First-principles data

CuAu [Imma], (1110) surface, slab: large
functional: RPBE
adsorption energy of S by RPBE: -0.55 eV